Calculated properties

Compound	Symmetry	Case	Method	Remark	Result
Rh solute at the Σ5(310)[001] STGB in bcc Mo	-	one solute atom per 0.78 nm²	RPBE	only its sign in r2SCAN was checked against measurements	Rice-Wang change in the work of separation per solute atom (negative if embrittling) (solute at its most stable site on either fracture surface) -0.68 eV
cubic Al3InP4	P-43m, No. 215	chlorine at an interstitial site (Cl_{i}), an ordered alloy	DD-RSH-CAM	a lower state may be missing; the guest may have taken a host atom's site; a charge may not be stable; this method missed its lab check	transition level above valence band (+3/+1) 0.13 eV; transition level below conduction band (+3/+1) 2.42 eV
non-crystalline In-Ga oxide of metal composition In:Ga = 1:2	-	O atom (bonded to 1 In and 2 Ga; 3.36 Å from the defect) at interstitial H (charge -1; as a hydroxyl; nearest metals Ga at 2.4 Å, Ga at 2.5 Å, Ga at 2.8 Å, In at 2.9 Å and In at 3.2 Å)	HSE06 on r2SCAN geometries	such values missed their lab check; a learned potential made the glass; metals trap two of the electrons, and in HSE06 such forms are almost never as stable as charge +1; includes a lasting rearrangement of the glass	quadrupole coupling C_Q of ¹⁷O 5.02 MHz
the first intermediate in the aqueous cleavage of the Si-O bond of SiF3-OSi(OH)3 (a cluster model of SiO2) by H3PO4	-	2 further explicit waters, etchant at 1 mol/L, associative path; at this point: adduct	ωB97M-V/SMD//B3LYP-D4	-	Si-O Wiberg bond order (bond to the leaving group) 0.68; intrinsic atomic orbital charge on the central Si 2.04 e; intrinsic atomic orbital charge on the leaving O -1.02 e
Ge vacancy near the Ge/Si(001) interface with the Ge pseudomorphic	-	2.2 Å into the Ge from interface 1, at a site bonded to 4 Ge	HISS	one site in one model; the same calculation in HSE06 missed its lab check	transition level above valence band of Ge (0/-1) 0.18 eV; transition level above valence band of Ge (-1/-2) 0.51 eV
zincblende ZnS	-	platinum at an interstitial site (Pt_{i}), with the pure elements as reservoirs	HSE06	a lower state may be missing; a hybrid suits this metal reservoir poorly; not checked against measurements	formation energy with Fermi level in mid gap 2.37 eV; most stable charge with Fermi level in mid gap 0.00 e; formation energy with Fermi level at valence band top (charge +2) 1.01 eV; formation energy with Fermi level at valence band top (charge +1) 1.59 eV; formation energy with Fermi level at valence band top (charge 0) 2.37 eV
reaction Ni(acac)2(g) + SiH4(g) → NiSi(s) + 2 Hacac(g) + H2(g)	-	Hacac: acetylacetone (enol), acac: acetylacetonate	ωB97M-V with measured sublimation enthalpies and rev-vdW-DF2's formation energy of the solid	this method missed its lab check	reaction enthalpy at 298 K -1.80 eV
SrTiO3(001) (tetragonal, SrO-terminated), bare before adsorption of 5.0 HCl per nm²	-	removal of one surface atom as H2O(g), 1.21 nm² cell	r2SCAN+rVV10	not checked against measurements; a rebuilt layer, which a real surface needn't reach; an upper bound	removal energy (at the easiest site found, with any ligands taken from the surface) 1.90 eV
Mo2C	Pbcn	dissolved Os, rich limits set by the pure elements or spontaneous vacancies, ignoring other compounds	optB86b-vdW on r2SCAN geometries	not checked against measurements	equilibrium activation energy of diffusion as an interstitial, from its most stable site (Mo-rich) 5.41 eV; equilibrium activation energy of diffusion as an interstitial, from its most stable site (C-rich) 5.69 eV
unpassivated (110) face of rutile-structured TiO2	-	ordered monolayer of the sulfonic acid C4H10O3S (R-SO3H → RSO3* + H*, R = butyl, H* on a surface anion), 3.49 molecules per nm², 2 per cell	rev-vdW-DF2	this kind of calculation missed its lab check; sensitive to the slab's thickness; such tilts were far too large	mean tilt of the tails from the surface normal 49.5 degrees
a-Si3N4 surface model with NH2 and NH terminations (areal densities of 4.3 and 4.3 nm⁻², respectively)	-	band of the scissor of NH2 bonded to Si (4 modes per cell) at the reacting site before the step N-H* + SiMe3(NMe2) → N-SiMe3* + HNMe2, 1.2 nm² cell	PBEsol	such values missed their lab check in r2SCAN+rVV10; one small patch, and a learned potential made the glass	harmonic wavenumber (intensity-weighted mean) 1481 cm-1
bare GaAs(110) surface	-	F atom (bonded to Ga of the surface) of reacted ClF3 (split into Cl (on As), F (on As) and 2 × F (on Ga)), coverage 0.74 per nm²	PBEsol ΔSCF on r2SCAN+rVV10 geometries	not checked against measurements; other products may be lower	core-level F 1s binding-energy shift (relative to F bonded to Cl in gaseous ClF3, a mean over 3 such atoms) -4.39 eV